Calculated properties

Formula, Space group, Functional, Remark, Energy of mixing from HgS and HgSe in the F-43m structure [meV/atom]
cubic ordered HgSe0.25S0.75, P-43m, r2SCAN, doubtful: it includes the strain energy of another functional's geometry, 3.717